First-principles data

- association complex formed by SiF2(CH3)2 and Al(CH3)3 in the gas phase before they exchange ligands to yield SiF(CH3)3 and Al(CH3)2F, S = 0: PBE0-D3(BJ)//ωB97X-D3(BJ) (remark: not checked against measurements) enthalpy at 298 K relative to the separated reactants -38.9 kJ/mol
- hydroxylated monoclinic ZrO2(-111), with 4.5 bridging OH per nm², surface Zr atom (bonded to 8 O; 1.9 Å below the adsorbate-free surface's top heavy atom) beside intact adsorbed BF3, coverage 0.75 per nm²: PBEsol ΔSCF on r2SCAN+rVV10 geometries (remark: its lab check passed, but had no case like this; a bond of the surface opens; less sure for a transition metal in a compound) core-level Zr 3d5/2 binding-energy shift (relative to the substrate's own line) 0.24 eV
- Ga-Zn-O in the amorphous phase (Ga:Zn at. ratio 1:1), O atom (bonded to 2 Ga and 1 Zn at 1.81 to 2.08 Å), defect-free, melt-quenched sample 5: r2SCAN with semicore states (remark: such values missed their lab check; a learned potential made the glass) quadrupole coupling C_Q of ¹⁷O 5.46 MHz
- the transition state for diffusion of S into the Si-terminated C49-TiSi2(021) surface, axes a < c < b, 1.2 S atoms/nm², between its most stable site up to 2.37 Å deep and that 2.37 to 4.73 Å deep: rev-vdW-DF2 (remark: the real surface would probably be partly covered by its own adatoms) vibrational frequency of S in the fixed host (lower of two modes across the path) 237 cm⁻¹, vibrational frequency of S in the fixed host (higher of two modes across the path) 587 cm⁻¹